Calculated properties

Q: What does rev-vdW-DF2//r²SCAN+rVV10 give for the reaction HfCl4 → HfCl3* + Cl* at a full inhibitor layer of ethanethiol (bound by EtSH → C2H5S* + ½ H2; 6.1 per nm²) on bare tungsten(110) (1.48 nm² supercell) (remark: not checked against measurements; an unconfirmed saddle; other bonds change too; the inhibitors move aside, over an unknown barrier)?
A: The ETS relative to the separated reactants is -0.47 eV and the shift of the transition-state energy by the inhibitor, inhibited less uninhibited surface, each at its best site is 2.14 eV.

Task: estimate the rev-vdW-DF2//r²SCAN+rVV10 result for the reaction HfCp(NMe2)3 → C11H22HfN3* + H* (by C-H scission; HfCp(NMe2)3 = (cyclopentadienyl)tris(dimethylamido)hafnium) at a full inhibitor layer of pyrrole (bound by pyrrole → C4H4N* + ½ H2; 4.0 per nm²), less one molecule per cell, on bare copper(111) (1.48 nm² supercell) (remark: not checked against measurements).
Answer: ETS relative to the separated reactants -0.26 eV, activation barrier from the adsorbed state 0.70 eV and shift of the transition-state energy by the inhibitor, inhibited less uninhibited surface, each at its best site 0.08 eV